{"formula": "OH-terminated amorphous Ta2O5 (4.7 OH nm⁻²)", "case": "reaction O-[C3H9Si]* + Hf(NMe2)4 → O-Hf(NMe2)3* + [C3H9Si]NMe2 (Hf(NMe2)4 = tetrakis(dimethylamido)hafnium) at a full inhibitor layer of (dimethylamino)trimethylsilane (bound by SiMe3(NMe2) + H* → SiC3H9* + C2H7N; 3.9 per nm²), less one molecule per cell,, surface cell area 1.27 nm², p = 10 Pa", "xc": "transition-state theory on ωB97M-V//r²SCAN+rVV10", "remark": "not checked against measurements; from a constrained structure, not a true saddle; one patch of a glass that a learned potential made; the slab has a lower form; with estimated vibrations", "log10 of the net rate per site in s⁻¹, ignoring competing reactions (150 °C)": -19.0, "log10 of the net rate per site in s⁻¹, ignoring competing reactions (250 °C)": -16.4, "log10 of the net rate per site in s⁻¹, ignoring competing reactions (350 °C)": -14.7}
{"formula": "pseudomorphic Al0.25Ga0.75N on GaN(0001)", "case": "N atom (bonded to 4 Ga at 1.94 to 1.96 Å; 5.0 Å from the defect's centre; 1.0 Å into the GaN from the interface at the N face (000-1) of GaN) at interstitial H (charge -1; 0.3 Å into the Al0.25Ga0.75N from the interface at the N face (000-1) of GaN) in a stack", "xc": "HSE06 ΔSCF", "remark": "atoms' shifts narrowly missed their lab check; one small model of the interface; the alloy is an ordered stand-in", "core-level N 1s binding-energy shift (relative to the same atom without the defect) [eV]": -0.29}
{"formula": "amorphous Al2O3 with a surface OH density of 7.2 nm⁻²", "case": "C atom (in C10H31N5Ta; bonded to 3 H and N; one of 10 alike) of reacted Ta(NMe2)5 (turned into C10H31N5Ta (with H from the slab, on O)), θ = 0.45 nm⁻²", "xc": "r²SCAN on r²SCAN+rVV10 geometries", "remark": "one small patch, and a learned potential made the glass; the surface is metastable, as it has a lower form; other products may be lower", "Bader charge of C (ground state) [e]": 0.32, "Bader charge of C (with the core hole, counting its charge) [e]": -0.72, "adsorbate's gain of Bader electrons with the core hole (which overstates the charge transfer)": 0.07, "range of the initial-state C 1s shifts over the like atoms (highest less lowest) [eV]": 0.54}
{"formula": "zinc blende gallium phosphide", "case": "Cu incorporated on the Ga sublattice, 1E20 defects/cc, defect charge -2, free-carrier scattering off", "xc": "HSE06 (partly with r²SCAN force constants) + T-matrix and Boltzmann transport", "remark": "the same calculation in r2SCAN missed its lab check on dopants that give free carriers; the change in the bonds probably reaches beyond the atoms calculated", "lattice thermal conductivity at 300 K (with only the defect's mass change) [W/(m K)]": 112}
{"formula": "gaseous ZrCpMe3", "case": "name: (cyclopentadienyl)trimethylzirconium", "xc": "PBE0-D3(BJ)//ωB97X-D3(BJ)", "remark": "not checked against measurements", "vertical ionization energy [eV]": 8.55, "adiabatic ionization energy [eV]": 8.02, "adiabatic electron affinity [eV]": 0.07, "anion vertical detachment energy [eV]": 0.62}
{"formula": "InGaZnO4", "sg": "P2/m", "case": "Al on Zn's site next to N on O's site, Ga and Zn ordered in rows, charge +1, spin 1/2, on the O site with 2 Ga and 2 Zn at a mean 2.03 Å, about Cs symmetry, nucleus: N with 1 Al at 1.91 Å and 2 Ga at 1.96 to 1.97 Å, part of the defect and with the most spin", "xc": "HSE06", "principal ¹⁴N hyperfine value (smallest in size) [MHz]": -8.32, "principal ¹⁴N hyperfine value (middle in size) [MHz]": -8.91, "principal ¹⁴N hyperfine value (largest in size) [MHz]": 110, "core-polarization part of the isotropic ¹⁴N hyperfine coupling [MHz]": -40.1}
{"formula": "reaction Ru(tmm)(CO)3* + O* → Ru(tmm)(CO)2* + CO2* on Ru(10-11)", "case": "tmm: trimethylenemethane", "xc": "harmonic transition-state theory on rev-vdW-DF2", "remark": "this method missed its lab check on barriers; only an estimate, as no saddle converged", "log10 of the forward rate constant in s⁻¹ (200 °C, per site at unit coverages)": -6.5, "log10 of the forward rate constant in s⁻¹ (300 °C, per site at unit coverages)": -3.0, "log10 of the forward rate constant in s⁻¹ (400 °C, per site at unit coverages)": -0.5, "log10 of the backward rate constant in s⁻¹ (300 °C, per site at unit coverages)": 0.7}
{"formula": "amorphous In-Ga-Zn oxide (In:Ga:Zn = 1:3:2)", "case": "Zn atom (bonded to 5 O; 3.44 Å from the defect) at an O vacancy holding one H (charge -1; as H on metal; the missing O was bonded to 3 Ga; nearest metals Ga at 1.6 Å, Ga at 1.8 Å, Ga at 2.1 Å, Ga at 3.4 Å and Ga at 3.6 Å)", "xc": "r²SCAN", "remark": "such values missed their lab check; a learned potential made the glass; metals trap two of the electrons, and in HSE06 such forms are almost never as stable as charge +1", "quadrupole coupling C_Q of ⁶⁷Zn [MHz]": -18.8, "field-gradient asymmetry η": 0.63}
{"formula": "amorphous AlOF", "case": "reaction Al* + CO(g) → Al(CO)* at a top Al atom (originally bonded to 4 F and 2 O), in a rebuilt form of the surface, 1.39 nm² cell", "xc": "rev-vdW-DF2//r²SCAN+rVV10", "remark": "not checked against measurements; a state may be metastable; one site of one small amorphous model", "reaction energy of the ligand's uptake [eV]": 0.01}
{"formula": "isolated neutral Ne–Ba diatomic system", "case": "lowest electronic state found, relative to the separated-atom limit", "xc": "scalar-relativistic MP2", "remark": "not checked against measurements", "interaction energy (2 Å apart) [eV]": 2.415, "interaction energy (2.2 Å apart) [eV]": 1.186, "interaction energy (2.4 Å apart) [eV]": 0.626, "interaction energy (2.6 Å apart) [eV]": 0.372, "interaction energy (2.8 Å apart) [eV]": 0.248, "interaction energy (3 Å apart) [eV]": 0.178}
{"formula": "gas-phase reaction Co(OAc)2 → Co(OAc) + OAc", "xc": "a collision-limit estimate on PBE0-D3(BJ)", "remark": "not checked against measurements", "log10 of an upper bound on the high-pressure rate constant in s⁻¹ (200 °C)": -31.7, "log10 of an upper bound on the high-pressure rate constant in s⁻¹ (300 °C)": -22.8, "log10 of an upper bound on the high-pressure rate constant in s⁻¹ (400 °C)": -16.5}
{"formula": "NiSi2", "sg": "Fm-3m", "case": "(111) surface, outer planes as cut: Ni/Si/Si/Ni at depths of 0.0/0.8/2.4/3.1 Å", "xc": "rev-vdW-DF2", "remark": "not checked against measurements", "work function [eV]": 4.43, "experimental value": "NiSi2 (Fm-3m): work function 5.03 eV"}
{"formula": "hydrogen-passivated Si(100)-2×1 surface with a single H on every dimer atom", "case": "C atom (in C7H10Ru; bonded to 3 H and C) of the adsorbed product of the step Si-H* + Ru(EtCp)(dmpd) → Si-Ru(EtCp)* + Hdmpd (dmpd = 2,4-dimethylpentadienyl), θ = 0.85 nm⁻²", "xc": "HSE06 ΔSCF on r²SCAN+rVV10 geometries", "remark": "its lab check passed, but had no case like this; the product may have lower forms", "core-level C 1s binding energy (from the vacuum level of the adsorbate-free surface, calibrated to one measured line) [eV]": 289.71}
{"formula": "gas-phase reaction GaH3 → GaH2 + H", "xc": "ωB97M-V//PBE0-D3(BJ)", "remark": "not checked against measurements", "bond dissociation enthalpy at 298 K [kJ/mol]": 336.7, "Gibbs energy of reaction at 298 K and 1 bar [kJ/mol]": 300, "Gibbs energy of reaction at 500 K and 1 bar [kJ/mol]": 275, "Gibbs energy of reaction at 700 K and 1 bar [kJ/mol]": 249}
{"formula": "the reaction Ru(acac)* + H* → Ru* + Hacac* on Al-terminated RuAl(100)", "case": "Hacac: acetylacetone (enol), acac: acetylacetonate", "xc": "rev-vdW-DF2", "remark": "this method puts whole depositions too far uphill", "reaction energy (each species adsorbed separately) [eV]": 0.39}
{"formula": "MgCp2 adsorbed on hydroxylated anatase TiO2(001), with 4.7 terminal OH per nm²", "case": "molecularly adsorbed at 0.78 per nm²", "xc": "r²SCAN+rVV10", "remark": "partly dissociated, with a bond stretched by over 18%; the real surface's reconstruction is left out", "shortest bond from adsorbate C to surface Ti [Å]": 2.36, "shortest bond from adsorbate Mg to surface O [Å]": 1.96, "largest change in Mg-C bond length on adsorption [Å]": 1.293, "largest change in C-C bond length on adsorption [Å]": 0.042}
{"formula": "dissociation of NbCl2 into NbCl and Cl in the gas phase", "xc": "PBE0-D3(BJ)//ωB97X-D3(BJ)", "remark": "not checked against measurements", "bond dissociation energy at 0 K [eV]": 4.95}
{"formula": "ZnO:Se (wurtzite, 2.08% of anion sites substituted)", "case": "supercell of Zn48O47Se, σ_ij = 0 for all components", "xc": "PBEsol", "remark": "not checked against measurements; the gap is narrow, which makes responses unsure", "electromechanical coupling kt² [%]": 6.8}
{"formula": "gas-phase reaction Si(NHMe)(OMe)3 → SiH(OMe)3 + HN=CH2", "xc": "transition-state theory on CCSD(T)//PBE0-D3(BJ)", "remark": "not checked against measurements", "log10 of the high-pressure rate constant in s⁻¹ (200 °C)": -25.2, "log10 of the high-pressure rate constant in s⁻¹ (300 °C)": -18.6, "log10 of the high-pressure rate constant in s⁻¹ (400 °C)": -14.0}
{"formula": "CH3CH2OH* → CH3CHOH* + H* on Mo(110) precovered with 10.7 F/nm²", "case": "in-plane cell area 1.12 nm²", "xc": "harmonic transition-state theory on rev-vdW-DF2", "remark": "this method missed its lab check on clean surfaces' barriers; the layer has a lower arrangement that the search missed; the barrier may be too high, as the path starts above the reactants' lowest state; the layer rearranges into a higher form than its reference, and a lower one may exist; any barrier to entering the layer is left out", "log10 of the reaction probability per collision from the gas (300 °C, if the layer doesn't block it)": -3.8}
{"formula": "nickel monoaluminide", "sg": "Pm-3m, #221", "case": "surface step running in the [011] direction on the (100) facet with aluminum termination, most stable PBEsol step-edge termination at mid-range chemical potentials (least coordinated atom: Al, CN 7), Al-deficient by 1 per step repeat unit referenced to crystal plus terraces, without reconstruction, 1 layer high, derived from the (3 -1 1) vicinal face with 6.1 Å terraces", "xc": "PBEsol", "remark": "the same calculation in r2SCAN+rVV10 missed its lab check", "step formation energy per period (chemical potentials midway between the pure elements' limits) [meV]": 436, "step formation energy per length (chemical potentials midway between the pure elements' limits) [meV/Å]": 107.8, "step formation energy per period (Ni-rich, at pure Ni's chemical potential) [meV]": -243, "step formation energy per period (Al-rich, at pure Al's chemical potential) [meV]": 1116}
{"formula": "an isolated pair of neutral Ar and In atoms", "case": "lowest electronic state found, relative to the separate atoms", "xc": "scalar-relativistic r²SCAN", "remark": "not checked against measurements", "interaction energy (1.2 Å apart) [eV]": 66.56, "interaction energy (1.3 Å apart) [eV]": 46.21, "interaction energy (1.4 Å apart) [eV]": 32.08, "interaction energy (1.5 Å apart) [eV]": 22.28, "interaction energy (1.6 Å apart) [eV]": 15.49, "interaction energy (1.8 Å apart) [eV]": 7.559}
{"formula": "amorphous In-Ga-Zn-O (In:Ga:Zn = 2:1:1)", "case": "In atom (neighbours O at 2.12, 2.16, 2.17 and 2.26 Å; nearest metal In at 3.16 Å; 1.87 Å from the defect) with the most spin in its sphere at an O vacancy (charge +1; the missing O was bonded to 2 In and 1 Ga; nearest metals In at 1.9 Å, Ga at 2.2 Å, In at 2.2 Å, Zn at 3.8 Å and In at 3.9 Å)", "xc": "r²SCAN", "remark": "not checked against measurements; a learned potential made the glass; this method's Ga and In couplings were 30 to 70% too small in two measured radicals; the isotropic part lacks core polarization; this form is never the stable one in HSE06", "isotropic ¹¹⁵In hyperfine coupling [MHz]": 3546, "principal ¹¹⁵In hyperfine value (smallest in size) [MHz]": 3445, "principal ¹¹⁵In hyperfine value (middle in size) [MHz]": 3449, "principal ¹¹⁵In hyperfine value (largest in size) [MHz]": 3742}
{"formula": "wurtzite gallium nitride", "sg": "P63mc, #186", "case": "interstitial H atom neighboring As incorporated on the N sublattice, spin magnetic moments of 1 and 0 μB in charge states 0 and -1, respectively, metastable in charge state 0", "xc": "HSE06", "remark": "one charge is never the lowest (negative U); such energies were too low in their lab check", "vertical emission energy if radiative (electron capture at charge 0) [eV]": 0.63, "vertical photoionization energy (electron release from charge -1) [eV]": 2.04, "vertical emission energy if radiative (hole capture at charge -1) [eV]": 1.17, "vertical photoionization energy (hole release from charge 0) [eV]": 2.58}
{"formula": "SiMe2(NMe2)2 adsorbed on bare α-MoO3(010)", "case": "coverage 0.77 per nm², reacted: split into SiC5H15N2 (on Mo and O) and CH3O (with O from the surface, unbound), 1 Si-C bond opened", "xc": "HSE06-D3//r²SCAN+rVV10", "remark": "not checked against measurements; other products may be lower", "reactive adsorption energy from the gas (negative if exothermic) [eV]": -1.40}
{"formula": "NiF2(110) slab", "case": "reaction Ni(acac)* + F* + Hacac(g) → Ni(acac)2* + HF(g) at a top Ni atom (originally bonded to 5 F), surface area of 1.20 nm² per cell", "xc": "RPBE//r²SCAN+rVV10", "remark": "not checked against measurements; crowded by its periodic images", "reaction energy of the ligand's uptake [eV]": 1.98}
{"formula": "vapor-phase conversion of RhCl(CO)2 to Rh((CH3)3CNH)(CO)2 by protonolysis with (CH3)3CNH2 (byproduct HCl)", "xc": "ωB97M-V//ωB97X-D3(BJ)", "remark": "this method missed its lab check on transition metals' reaction enthalpies", "reaction enthalpy at 298 K [kJ/mol]": 75.1, "Gibbs energy of reaction at 100 °C and 1 bar [kJ/mol]": 87.0, "Gibbs energy of reaction at 200 °C and 1 bar [kJ/mol]": 90.9, "Gibbs energy of reaction at 300 °C and 1 bar [kJ/mol]": 94.7, "Gibbs energy of reaction at 400 °C and 1 bar [kJ/mol]": 98.5}
{"formula": "amorphous SiO2 with one OH group to six Si (modelled as Si36O75H6)", "case": "reaction Si-O + H2 → Si-H + H-O of one molecule with one Si-O bond, at one 1.64 Å bond picked for a low transition state, with the attacked Si bonded to 4 O, and the leaving O to 2 Si at an angle of 120° to the bond", "xc": "PBE0-D3(BJ) on r²SCAN+rVV10 geometries", "remark": "the glass is a bond-switching model", "computed gap of the cell at Γ (before the molecule comes) [eV]": 8.18, "computed gap of the cell at Γ (with the molecule beside it, before it reacts) [eV]": 8.17, "computed gap of the cell at Γ (at the transition state) [eV]": 7.90, "computed gap of the cell at Γ (in the product) [eV]": 8.01}
{"formula": "AlN", "sg": "P63mc", "case": "wurtzite structure, in shear on (11-20) along [0001], other stresses relaxed", "xc": "r²SCAN", "true shear stress (at 21% shear strain) [GPa]": 24.1, "true shear stress (at 24.5% shear strain) [GPa]": 26.9}
{"formula": "single N-for-O substitution in amorphous-phase In2O3", "case": "O site originally coordinated by four In atoms at 2.09, 2.14, 2.21 and 2.27 Å", "xc": "HSE06", "remark": "a learned potential made the glass; not checked against measurements, and a related check on crystals missed; one site in one model", "reaction energy of filling the O vacancy (negative if favourable) (from ½N2, charge 0 when empty and -1 when filled, Fermi level at the conduction band minimum) [eV]": 1.25, "reaction energy of filling the O vacancy (negative if favourable) (from ½N2, charge +2 when empty and -1 when filled, Fermi level at the conduction band minimum) [eV]": 1.85}
{"formula": "Ni3Y2Si5", "sg": "Ibam, #72", "case": "structure optimized with r2SCAN, axes chosen so that b > a > c", "xc": "PBEsol", "product ρλ of resistivity and mean free path (constant mean free path, along a) [×10⁻¹⁶ Ω m²]": 35.7, "product ρλ of resistivity and mean free path (constant mean free path, along b) [×10⁻¹⁶ Ω m²]": 22.3, "product ρλ of resistivity and mean free path (constant mean free path, along c) [×10⁻¹⁶ Ω m²]": 20.0, "product ρλ of resistivity and mean free path (constant mean free path, from the conductivity's mean over directions) [×10⁻¹⁶ Ω m²]": 24.4}
{"formula": "amorphous gallium-zinc oxide (1:5 Ga:Zn)", "case": "O atom (bonded to 2 Ga and 1 Zn; 2.47 Å from the defect) at interstitial H (charge -1; as a hydroxyl; nearest metals Zn at 2.2 Å, Ga at 2.3 Å, Zn at 2.5 Å, Zn at 2.6 Å and Zn at 2.7 Å)", "xc": "r²SCAN", "remark": "such values missed their lab check; a learned potential made the glass; metals trap two of the electrons, and in HSE06 such forms are almost never as stable as charge +1; includes a lasting rearrangement of the glass", "quadrupole coupling C_Q of ¹⁷O [MHz]": 5.07, "field-gradient asymmetry η": 0.69}